{"formula": "monoclinic ordered Cs₂PdTe₀.₅Se₁.₅", "sg": "Pm", "xc": "r²SCAN", "directionally averaged hole effective mass (harmonic mean) [m₀]": 0.945, "G_H [GPa]": 10.24, "Young's modulus (Voigt–Reuss–Hill average) [GPa]": 27.08, "isotropic Poisson ratio (VRH)": 0.323, "polycrystalline longitudinal sound velocity [km s⁻¹]": 2.699, "speed of sound (shear waves, polycrystal) [km s⁻¹]": 1.381}
{"formula": "LuScTa2O8", "sg": "P2", "xc": "LDA", "remark": "doubtful", "directionally averaged hole effective mass (harmonic mean) [m₀]": 2.286}
{"formula": "monoclinic CdPb₄SeSTe₃", "sg": "Cm", "xc": "GGA-PBEsol", "remark": "doubtful: the gap is so narrow that the bands may be inverted", "directionally averaged hole effective mass (harmonic mean) [m₀]": 0.171}
{"formula": "monoclinic In₄BiLa₃O₁₂", "sg": "Pm", "xc": "GGA-PBEsol", "directionally averaged hole effective mass (harmonic mean) [m₀]": 2.604, "ΔE_mix vs. Pnma BiInO₃ and Pnma LaInO₃ [meV/atom]": 1.651}
{"formula": "monoclinic ordered Mg₀.₄Cd₀.₆Se₀.₈Te₀.₂", "sg": "Cm", "xc": "GGA-PBEsol", "directionally averaged hole effective mass (harmonic mean) [m₀]": 0.402}
{"formula": "rhombohedral V₂Mg₂SrO₈", "sg": "R3m", "xc": "MGGAC", "remark": "doubtful", "directionally averaged hole effective mass (harmonic mean) [m₀]": 2.067}
{"formula": "monoclinic ordered Sc₀.₁Ga₀.₁Al₀.₈N", "sg": "Cm", "xc": "GGA-PBEsol", "remark": "doubtful: it relaxed to a cell whose proportions differ from the given one's by over 8%", "directionally averaged hole effective mass (harmonic mean) [m₀]": 2.695, "ΔE_mix vs. Imm2 GaAl₄N₅ and Imm2 ScAl₄N₅ [meV/atom]": 3.946}
{"formula": "monoclinic ZrHf₂Se₆", "sg": "C2/m", "case": "2D slab, 1-layer-thick film", "xc": "r²SCAN+D3(BJ)", "directionally averaged hole effective mass (harmonic mean) [m₀]": 0.196}
{"formula": "Cs2InBiI6", "sg": "R3", "xc": "LDA", "remark": "doubtful", "directionally averaged hole effective mass (harmonic mean) [m₀]": 0.039}
{"formula": "monoclinic Cd₄ZnMgS₂Se₄", "sg": "Cm", "xc": "GGA-PBEsol", "directionally averaged hole effective mass (harmonic mean) [m₀]": 0.281, "ΔE_mix vs. Cm MgZn₅S₂Se₄ and Cm MgCd₅S₂Se₄ [meV/atom]": 4.005}
{"formula": "trigonal PtSn₂Se₆", "sg": "P3̄1m", "xc": "LDA", "directionally averaged hole effective mass (harmonic mean) [m₀]": 0.297}
{"formula": "SrCaNF", "sg": "R3m", "xc": "GGA-PBEsol", "remark": "doubtful", "directionally averaged hole effective mass (harmonic mean) [m₀]": 2.779}
{"formula": "orthorhombic AlYO₃", "sg": "Pmc2₁", "xc": "N12", "remark": "doubtful", "directionally averaged hole effective mass (harmonic mean) [m₀]": 1.047}
{"formula": "cubic MoMgCa₂O₆", "sg": "Fm3̄m", "xc": "LDA", "directionally averaged hole effective mass (harmonic mean) [m₀]": 1.226}
{"formula": "monoclinic SnPb₄Se₄Te", "sg": "Cm", "xc": "r²SCAN", "remark": "doubtful", "directionally averaged hole effective mass (harmonic mean) [m₀]": 0.117}
{"formula": "Sr2Ta2O7", "sg": "C2/m", "xc": "OFR2", "remark": "doubtful", "directionally averaged hole effective mass (harmonic mean) [m₀]": 1.729}
{"formula": "monoclinic ordered Sn₀.₂₅Ge₀.₇₅Se₂", "sg": "C2", "xc": "GLLB-SC", "directionally averaged hole effective mass (harmonic mean) [m₀]": 0.606}
{"formula": "rhombohedral AlZnAsS", "sg": "R3m", "xc": "r²SCAN", "directionally averaged hole effective mass (harmonic mean) [m₀]": 0.305}
{"formula": "orthorhombic SrO₄Cl₂", "sg": "Ccce", "case": "2D slab, 1-layer-thick film", "xc": "rev-vdW-DF2", "directionally averaged hole effective mass (harmonic mean) [m₀]": 3.283}
{"formula": "Hg2Zn3Se5", "sg": "Imm2", "xc": "GGA-PBEsol", "remark": "doubtful: the gap is so narrow that the bands may be inverted", "directionally averaged hole effective mass (harmonic mean) [m₀]": 0.076}
{"formula": "orthorhombic Al₃Co₃NbTa₂Li₃", "sg": "Imm2", "xc": "MGGAC", "remark": "doubtful", "directionally averaged hole effective mass (harmonic mean) [m₀]": 0.410}
{"formula": "tetragonal AgCs₅O₂Te", "sg": "P4/mmm", "xc": "r²SCAN", "remark": "doubtful", "directionally averaged hole effective mass (harmonic mean) [m₀]": 1.756}
{"formula": "KGaSe2", "sg": "C2/c", "xc": "r²SCAN+rVV10", "directionally averaged hole effective mass (harmonic mean) [m₀]": 0.818}
{"formula": "orthorhombic Au₃Ba₆Sb₂As", "sg": "Immm", "xc": "optB88-vdW", "remark": "doubtful", "directionally averaged hole effective mass (harmonic mean) [m₀]": 0.444}